Calculated properties

When Ru$_3$Rh (100) in Imm2, No. 44 (8.1 Å thick layer) is calculated with HSEsol, the WF is 4.49 eV. When TiTa$_2$NbC$_4$ (110) in P4mm, No. 99 (8.8 Å thick layer) is calculated with DFT (PBEsol) (remark: doubtful), the WF is 3.66 eV. We ran HSE03 on ScCoTiSi$_2$ (010) in C2/m, No. 12 (5.8 Å thick layer) and found that its WF is 4.13 eV. When RuCoGaGe (110) in F$\bar{4}$3m, No. 216 (4.2 Å thick layer) is calculated with DFT (PBEsol), the WF is 4.86 eV. When a (100) film of BaAu$_3$Ge (thickness ≈ 12 Å, indices referred to the ordered cell) is calculated with DFT (PBEsol), the WF is 3.82 eV. We ran DFT (PBEsol) on the (11-20) surface plane of SrHfB₂C₂ in P-3m1 (t_film = 7.4 Å) and found that its WF is 2.62 eV. When Fe$_6$CoPt$_2$Ni (110) in P4mm, No. 99 (5.8 Å thick layer) is calculated with hybrid DFT (HSE06), the WF is 4.65 eV. We ran vdW-DF3-opt1 on Nb$_6$Mo$_5$Mn (001) in Immm, No. 71 (20.2 Å thick layer) and found that its WF is 4.71 eV.